Simulation summary

ZrB₂ (P6/mmm), oxygen at an interstitial site, under 1 bar of O2, if no compound forms
functional: RPBE on rescaled r²SCAN geometries
remark: not checked against measurements
log₁₀ c_eq (dissolved O atoms per host atom, T = 100 °C): -29.5
log₁₀ c_eq (dissolved O atoms per host atom, T = 400 °C): -18.5
log₁₀ c_eq (dissolved O atoms per host atom, T = 800 °C): -13.3